{"compound": "PbSiSn2", "space_group": "P-6m2", "system": "-3% uniaxial strain along [0001], other dimensions held", "method": "r2SCAN+SOC", "remark": "doubtful", "average DOS within approximately ±0.2 eV of the Fermi level [states/eV per atom]": 0.135}
{"compound": "Sr2BiH2", "space_group": "I4/mmm", "method": "r2SCAN", "average DOS within approximately ±0.2 eV of the Fermi level [states/eV per atom]": 0.151}
{"compound": "Mo3Nb5", "space_group": "P4/mmm", "system": "at 6 GPa", "method": "WC", "average DOS within approximately ±0.2 eV of the Fermi level [states/eV per atom]": 0.697}
{"compound": "Sc2IrPd", "space_group": "P4/mmm", "method": "HSE06", "average DOS within approximately ±0.2 eV of the Fermi level [states/eV per atom]": 0.336, "average electron speed at the Fermi level [10⁵ m/s]": 7.226, "Voigt–Reuss–Hill shear modulus [GPa]": 59.91, "Hill-averaged Young's modulus [GPa]": 157.9, "elastic stiffness c11 [GPa]": 242.6, "elastic stiffness c12 [GPa]": 78.43}
{"compound": "Mg3Y2Mn", "space_group": "P4/mmm", "method": "rMS-RPBEl", "remark": "doubtful: it relaxed to a cell whose proportions differ from the given one's by over 8%", "average DOS within approximately ±0.2 eV of the Fermi level [states/eV per atom]": 0.894, "spin polarization near the Fermi level [%]": -22.73, "largest atomic spin magnetic moment [μ_B]": 4.110}
{"compound": "In2Lu2S", "space_group": "R-3m", "system": "on the lattice of Sc2In2S", "method": "r2SCAN", "average DOS within approximately ±0.2 eV of the Fermi level [states/eV per atom]": 0.487}
{"compound": "GeHf2SiY2", "space_group": "P4mm", "method": "AM05", "average DOS within approximately ±0.2 eV of the Fermi level [states/eV per atom]": 0.811}
{"compound": "AsGeNb", "space_group": "P4/nmm", "method": "rSCAN", "average DOS within approximately ±0.2 eV of the Fermi level [states/eV per atom]": 0.280}
{"compound": "NiSiZn2", "space_group": "P63/mmc", "method": "r2SCAN+rVV10", "average DOS within approximately ±0.2 eV of the Fermi level [states/eV per atom]": 0.268}
{"compound": "NScZnZr2", "space_group": "P4/mmm", "method": "rev-vdW-DF2", "average DOS within approximately ±0.2 eV of the Fermi level [states/eV per atom]": 0.468}
{"compound": "MoS4Sn", "space_group": "Cm", "system": "+4.5% biaxial strain in the (100) plane, other dimensions held", "method": "HSE06", "average DOS within approximately ±0.2 eV of the Fermi level [states/eV per atom]": 0.256}
{"compound": "Cu3Mg2Ni", "space_group": "P-3m1", "method": "HSE06", "average DOS within approximately ±0.2 eV of the Fermi level [states/eV per atom]": 0.347}
{"compound": "MgRhCuGa", "space_group": "Pmmm", "method": "PBEsol", "average DOS within approximately ±0.2 eV of the Fermi level [states/eV per atom]": 0.464, "average electron speed at the Fermi level [10⁵ m/s]": 5.603, "direction-averaged Drude plasma frequency [eV]": 6.222, "orientationally averaged ρλ figure of merit [10⁻¹⁶ Ω m²]": 8.839}
{"compound": "AuNi7", "space_group": "Fm-3m", "method": "PBEsol", "average DOS within approximately ±0.2 eV of the Fermi level [states/eV per atom]": 1.681, "spin polarization near the Fermi level [%]": -80.47, "Voigt–Reuss–Hill shear modulus [GPa]": 92.49, "Hill-averaged Young's modulus [GPa]": 243.3, "elastic stiffness c11 [GPa]": 295.7, "elastic stiffness c12 [GPa]": 181.8}
{"compound": "Rh2AuZn3", "space_group": "Cmmm", "method": "BEEF-vdW", "average DOS within approximately ±0.2 eV of the Fermi level [states/eV per atom]": 0.213}
{"compound": "F5HgK2", "space_group": "P4/mmm", "method": "PBEsol", "average DOS within approximately ±0.2 eV of the Fermi level [states/eV per atom]": 0.648}
{"compound": "Ag3BiTe4", "space_group": "C2/m", "method": "r2SCAN", "average DOS within approximately ±0.2 eV of the Fermi level [states/eV per atom]": 0.368}
{"compound": "C2GeSi7", "space_group": "Imm2", "method": "PBEsol", "average DOS within approximately ±0.2 eV of the Fermi level [states/eV per atom]": 0.088, "Voigt–Reuss–Hill shear modulus [GPa]": 70.37, "Hill-averaged Young's modulus [GPa]": 175.8, "Poisson's ratio (Hill)": 0.249, "calculated Vickers hardness (empirical relation) [GPa]": 10.63, "longitudinal wave velocity of the polycrystalline aggregate [km s⁻¹]": 8.313}
{"compound": "BaMg4Sr", "space_group": "Imm2", "system": "on the lattice of BaSrAl4", "method": "HSE06", "average DOS within approximately ±0.2 eV of the Fermi level [states/eV per atom]": 0.608}
{"compound": "SSc2Se", "space_group": "R3m", "method": "LDA", "average DOS within approximately ±0.2 eV of the Fermi level [states/eV per atom]": 0.479, "average electron speed at the Fermi level [10⁵ m/s]": 3.034}
{"compound": "CoSi2Zr2", "space_group": "C2/m", "system": "-2% uniaxial strain along [100]", "method": "r2SCAN", "average DOS within approximately ±0.2 eV of the Fermi level [states/eV per atom]": 0.649, "E(ε) − E(0) [meV per atom]": 4.413, "tension-positive uniaxial stress [GPa]": -4.625}
{"compound": "CSnYZr", "space_group": "P-3m1", "system": "on the lattice of ScZrSnC", "method": "LDA", "average DOS within approximately ±0.2 eV of the Fermi level [states/eV per atom]": 0.348}
{"compound": "IrRh3", "space_group": "P-6m2", "method": "PBEsol", "average DOS within approximately ±0.2 eV of the Fermi level [states/eV per atom]": 1.479, "average electron speed at the Fermi level [10⁵ m/s]": 4.096, "direction-averaged Drude plasma frequency [eV]": 8.225, "Drude plasma frequency for light polarized in the basal plane [eV]": 7.829, "intraband plasma frequency ωp (E ∥ c) [eV]": 8.964, "orientationally averaged ρλ figure of merit [10⁻¹⁶ Ω m²]": 3.818}
{"compound": "CuRuTi2", "space_group": "Fm-3m", "method": "r2SCAN", "average DOS within approximately ±0.2 eV of the Fermi level [states/eV per atom]": 0.735, "average electron speed at the Fermi level [10⁵ m/s]": 3.235, "direction-averaged Drude plasma frequency [eV]": 3.871, "orientationally averaged ρλ figure of merit [10⁻¹⁶ Ω m²]": 11.23}